Computed values

Sc5PdIn4 intermetallic in P4/mmm by PET-OMAD-S (machine-learned potential) => cell volume per atom 20.8 Å3/atom
HfFeCu4 intermetallic in F-43m by BLYP => calculated VBM–CBM gap 0.00 eV
L12 Fe3Pt, +4.5% uniaxial strain parallel to [110] by r²SCAN => D_calc 11.55 g/cm^3, average nearest-neighbour interatomic distance 2.591 Å, shortest Pt–neighbor distance in the first coordination shell 2.591 Å, d_max from Pt to its first coordination shell 2.790 Å, average transverse strain -2.138 %
Ag2Cd2InGa in Pm, +3.6% biaxial strain in the (001) plane by r2SCAN+D3(BJ)-ATM => cell volume per atom 20.4 Å3/atom
ordered Ga0.6Al0.4P0.8Sb0.2 in R3m by PBEsol => formation enthalpy -0.36 eV per atom
W5Co2Ni5 intermetallic in C2/m by PBEsol => D_calc 14.74 g/cm^3, average nearest-neighbour interatomic distance 2.547 Å, length of lattice vector a 11.08 Å, lattice parameter b 3.668 Å, unit-cell parameter c 8.270 Å, β (conventional cell) 116.9 deg
AgNi2IO6 in R3, -2% biaxial strain parallel to (0001) by PET-OMat-S (machine-learned potential) (remark: not the ground state) => energy relative to the unstrained structure 7.302 meV per atom, half-trace of the in-plane stress tensor (compression negative) -4.965 GPa
NaBe4Sb3 (sodium beryllium antimonide) in R-3m by SCAN => mean density of states in a window of roughly ±0.2 eV centred on E_F 0.099 states/eV per atom